## individual Bi adatom at the Ru(0001) B-step with triangular microfacets
transition-state theory on r2SCAN+rVV10 with PBEsol's prefactor results
remark: this method missed its lab check on barriers; the slab's magnetism may be an artefact
Γ_hop per path for step descent at 25 °C: 9.8 s⁻¹
Γ_hop per path for step descent at 100 °C: 1600 s⁻¹
Γ_hop per path for step descent at 250 °C: 540000 s⁻¹
Γ_hop per path for step descent at 400 °C: 1.4e+07 s⁻¹

## beta-Si3N4 [P63/m], interstitial Rh, charge 0, spin 1/2, about C1 symmetry, nucleus: Si with 4 N at 1.74 to 1.76 Å, 2.52 Å from the atom with the most spin
DFT-HSE06 results
remark: the isotropic part lacks core polarization
²⁹Si HFC A_xx (principal value of smallest magnitude): 4.95 MHz
²⁹Si principal hyperfine coupling constant (intermediate in magnitude): 5.20 MHz
largest-magnitude principal value of the ²⁹Si hyperfine tensor: 5.96 MHz

## wurtzite GaN [P63mc], In on Ga's site next to Zn on Ga's site, charge 0, spin 1/2, about Cs symmetry, nucleus: N with 2 Ga at 1.91 Å, 1 Zn at 1.98 Å and 1 In at 2.12 Å, 3.16 Å from the atom with the most spin
r2SCAN on HSE06 geometries results
¹⁴N nuclear quadrupole coupling constant: 0.84 MHz
net spin within the atom's Voronoi cell: 0.126 electrons

## splitting of Hf(HF)NF* into HfNF* + HF* on the mixed hafnium/nitrogen-terminated HfN(100) surface
harmonic transition-state theory on r2SCAN+rVV10//rev-vdW-DF2 results
remark: the same calculation in rev-vdW-DF2 missed its lab check on barriers; freeing the products takes more than this barrier; a reactant or product has no intact minimum
log10 k_f(200 °C) in s⁻¹: 8.1
log10 k_f(300 °C) in s⁻¹: 9.0
log10 k_f(400 °C) in s⁻¹: 9.6

## amorphous In-Ga-Zn oxide (In:Ga:Zn = 5:1:6), O atom (bonded to 1 In and 3 Zn; 2.93 Å from the defect) at interstitial H (charge -1; as a hydroxyl; nearest metals Zn at 2.6 Å, In at 2.7 Å, Ga at 2.8 Å, In at 2.9 Å and In at 2.9 Å)
DFT-r2SCAN results
remark: such values missed their lab check; a learned potential made the glass; it may ionize in a larger cell; metals trap two of the electrons, and in HSE06 such forms are almost never as stable as charge +1
nuclear quadrupole coupling constant C_Q of ¹⁷O: 1.33 MHz
quadrupole asymmetry parameter η: 0.87

## Sn segregant at the N-terminated Ru(0001)/TiN(111) coincidence interface, one solute atom per 1.01 nm², matched at 16:13 surface cells, rotated by 13.9°, TiN strained by 0.3% and 0.3%
DFT-r2SCAN results
remark: not checked against measurements; an idealized interface, with no sites tried inside the TiN
segregation energy at the most stable site, relative to a substitutional site in bulk Ru (negative = favorable segregation): -0.29 eV

## OH-terminated amorphous Al2O3 (7.2 OH nm⁻²), surface O atom (bonded to Al, and to N of the adsorbate; 0.5 Å below the adsorbate-free surface's top heavy atom) beside reacted atomic N (turned into NH (with H from the slab, on O)), coverage 0.90 per nm²
r2SCAN ΔSCF on r2SCAN+rVV10 geometries results
remark: its lab check passed, but had no case like this; one small patch, and a learned potential made the glass; the surface is metastable, as it has a lower form; other products may be lower
O 1s binding energy (referenced to the vacuum level of the adsorbate-free surface, calibrated to one measured line): 537.69 eV
O 1s binding energy shift relative to the substrate peak: 1.66 eV
O 1s core-level shift excluding final-state screening, relative to the same line of the substrate: 1.13 eV
final-state contribution to the O 1s core-level shift relative to the substrate peak: 0.53 eV

## OH-terminated amorphous SiO2 (4.1 OH nm⁻²), O atom (in a molecule with no bond to the surface; bonded to H and Si; accepting an H bond from O, donating an H bond to O) of intact adsorbed SiMe3(OH), coverage 0.69 per nm²
HSE06 ΔSCF on r2SCAN+rVV10 geometries results
remark: not checked against measurements; one small patch, and a learned potential made the glass; the surface is metastable, as it has a lower form
core-level O 1s binding-energy shift (relative to O bonded to H and Si in gaseous SiMe3(OH)): -0.34 eV